DFT-r2SCAN run on Ca2PaRh2 (space group C2/c) finished: Pa 6d electron count per atom (filled states) = 3.5, mean energy of the filled protactinium 6d states measured from the Fermi level = -2.57 eV, Pa 5f electron count per atom (filled states) = 1.6, mean energy of the filled protactinium 5f states measured from the Fermi level = -2.37 eV, Rh 4d electron count per atom (filled states) = 8.3, mean energy of the filled rhodium 4d states measured from the Fermi level = -3.15 eV